Computed values

According to HSE06, the point defect Mn_W (next to 6 Mo and 2 W) in W5Mo7 (C2/m, No. 12) (substituted fraction x = 1/15) (remark: doubtful: it includes the strain energy of another functional's geometry) has a substitution energy of 0.95 eV.
At the BLYP level, TiGaF6 (R-3, No. 148) shows a density of states within about 0.4 eV of the Fermi level of 0.439 states/eV per atom, a spin polarisation near the Fermi level of 98.19 % and a largest spin moment on one atom of 0.902 μB.